DFT results

We ran r2SCAN-L on orthorhombic Ga₃In₅ (#69) (remark: doubtful: the cell and its end members may not have kept one structure) and found that its alloy formation energy referenced to the I4/mmm phases of indium and gallium is 29.57 meV per atom.